Simulation summary

According to PBE, AlIn2Ga3Sb6 [C222] has a D(E) averaged from about 0.4 eV below to about 0.4 eV above EF of 0.424 states/eV per atom and an energy of mixing ΔE_mix (reference states: InGaSb₂ and AlGaSb₂, both in space group C222) of -5.995 meV per atom.
According to PBE, hexagonal ordered Ta₀.₅Nb₀.₅N [P6̄] has a D(E) averaged from about 0.4 eV below to about 0.4 eV above EF of 0.124 states/eV per atom.